First-principles data

GGA-PBEsol run on polar Pca2₁ ZrO2 containing B on 6.25% of cation sites together with compensating O-site vacancies on 1.56% of O sites, cell and ions relaxed to zero stress, single Zr30B2O63 SQS cell finished: mean strain-clamped static permittivity, electronic plus ionic = 24.9, ε_a at fixed strain (static, long axis) = 21.7, ε_22(0), electronic plus ionic, at fixed strain = 25.7, static dielectric tensor component ε_33 at fixed strain, with 3 along the polar axis c = 27.3
DFT-LDA run on gadolinium-doped HfO2, monoclinic P21/c polymorph, 6.25% cation-site substitution, 1.56% of O sites vacant as compensation, epitaxially strained to the (111) plane of the polar phase at -1% biaxial strain, in its own lowest-energy orientation, single Hf30Gd2O63 SQS (remark: not checked against measurements; the monoclinic phase is strongly distorted) finished: mean strain-clamped static permittivity, electronic plus ionic = 23.9, static relative permittivity perpendicular to the film, strain fixed, long axis ~55° and twofold axis ~55° from the normal, normal in its acute angle = 24.2, mean electronic dielectric constant = 4.96, lowest principal static κ at fixed strain = 17.5, intermediate principal static dielectric constant at constant strain = 22.7, largest principal static dielectric constant at fixed strain = 31.4
r²SCAN run on Y:ZrO2 (polar Pca2_1, 12.5% cation substitution, dopants clustered on adjacent sites, compensating vacancies on 3.12% of O sites), fully relaxed Zr28Y4O62 supercell (remark: the polar phase is strongly distorted) finished: mean strain-clamped static permittivity, electronic plus ionic = 28.9, mean electronic dielectric constant = 4.85, ε_a at fixed strain (static, long axis) = 23.2, ε_22(0), electronic plus ionic, at fixed strain = 28.7, static dielectric tensor component ε_33 at fixed strain, with 3 along the polar axis c = 34.9
GGA-PBEsol run on anatase-phase TiO2 with 2 Al substituted for Ti and 1 O atom removed in a cell of 8 formula units, model: one quasi-random cell, geometry: stress-free, space group: P-1, axes: ideal anatase with a ≤ b, single domain, 0 K, fixed strain (remark: the same calculation in r2SCAN+rVV10 missed its lab check; the anatase cell is partly reconstructed) finished: average static dielectric constant = 19.4, zero-frequency relative permittivity along a = 16.1, static dielectric constant along b = 23.0, static dielectric constant along c = 19.0
DFT-LDA run on gallium-doped Hf0.5Zr0.5O2, monoclinic P21/c polymorph, 6.25% cation-site substitution, 1.56% of O sites vacant as compensation, cell and ions relaxed to zero stress, single Hf15Zr15Ga2O63 SQS cell finished: mean strain-clamped static permittivity, electronic plus ionic = 18.4, lowest principal static κ at fixed strain = 15.4, intermediate principal static dielectric constant at constant strain = 19.2, largest principal static dielectric constant at fixed strain = 20.6
r2SCAN+rVV10 with PBEsol's Born charges and ε∞ run on perovskite SrHfO3, (111) film at +2% biaxial strain, space group P21/c, pseudocubic axes a ≤ b ≤ c, single domain at 0 K and fixed strain (remark: not checked against measurements) finished: average static dielectric constant = 31.2, static out-of-plane permittivity = 27.0, zero-frequency relative permittivity along a = 30.5, static dielectric constant along b = 30.5, static dielectric constant along c = 32.5
r2SCAN+rVV10 with PBEsol's Born charges and ε∞ run on Be-doped rock-salt MgO (1 Be replacing Mg in 16 formula units), (001) film at +2% biaxial strain, space group Cm, pseudocubic axes a ≤ b, single domain at 0 K and fixed strain (remark: this method missed its lab check; r2SCAN+rVV10 misses the rise in permittivity seen in real (Be,Mg)O films) finished: average static dielectric constant = 10.7, static out-of-plane permittivity = 8.55, zero-frequency relative permittivity along a = 11.8, static dielectric constant along b = 11.8, static dielectric constant along c = 8.55
r²SCAN run on chromium-doped Hf0.5Zr0.5O2, monoclinic P21/c polymorph, 12.5% cation-site substitution, 3.12% of O sites vacant as compensation, cell and ions relaxed to zero stress, single Hf14Zr14Cr4O62 SQS cell finished: mean strain-clamped static permittivity, electronic plus ionic = 18.1, lowest principal static κ at fixed strain = 15.3, intermediate principal static dielectric constant at constant strain = 18.7, largest principal static dielectric constant at fixed strain = 20.3
GGA-PBEsol run on tetragonal (P42/nmc) phase of Hf0.5Zr0.5O2 doped with Yb on 12.5% of cation sites, with 3.12% of the O sites vacant for charge compensation, cell and ions relaxed to zero stress, single Hf14Zr14Yb4O62 SQS cell (remark: the same calculation in r2SCAN+rVV10 missed its lab check; the tetragonal cell is distorted, and is tetragonal only on average) finished: mean strain-clamped static permittivity, electronic plus ionic = 33.7, lowest principal static κ at fixed strain = 24.8, intermediate principal static dielectric constant at constant strain = 37.2, largest principal static dielectric constant at fixed strain = 39.1
GGA-PBEsol run on rutile TiO2 with 1 Zr for Ti in 8 formula units, (001) film at -2% biaxial strain, space group C2/m, the ideal rutile cell's axes a ≤ b, single domain at 0 K and fixed strain (remark: the same calculation in r2SCAN+rVV10 missed its lab check; functionals disagree on whether it's polar; undoped rutile TiO2 comes out much too soft) finished: average static dielectric constant = 235, static out-of-plane permittivity = 401, zero-frequency relative permittivity along a = 152, static dielectric constant along b = 152, static dielectric constant along c = 401
GGA-PBEsol run on monoclinic (P21/c) HfO2 with Ti on 12.5% of the cation sites, clamped to the polar phase's (111) plane at +2% biaxial strain, in its own lowest orientation, one quasi-random Hf28Ti4O64 cell (remark: not checked against measurements) finished: mean strain-clamped static permittivity, electronic plus ionic = 22.3, strain-clamped static relative permittivity normal to the film, long axis at about 55° and twofold axis at about 55° to the normal, which lies in the obtuse angle = 23.7, mean electronic dielectric constant = 5.42, lowest principal static κ at fixed strain = 17.1, intermediate principal static dielectric constant at constant strain = 24.6, largest principal static dielectric constant at fixed strain = 25.1
r2SCAN+rVV10 run on La-Ta co-doped m-Hf0.5Zr0.5O2 (P21/c), 6.25 cat% La and 6.25 cat% Ta, cell and ions relaxed to zero stress, single Hf14Zr14La2Ta2O64 SQS cell finished: mean strain-clamped static permittivity, electronic plus ionic = 20.1, lowest principal static κ at fixed strain = 16.2, intermediate principal static dielectric constant at constant strain = 21.2, largest principal static dielectric constant at fixed strain = 22.9